Crystal  Space group  System  Functional  Density of states within about 0.4 eV of the Fermi level [states/eV per atom]
CoTa2  No. 140  Nb dopant on a Ta site, 1 out of 16  r2SCAN  0.874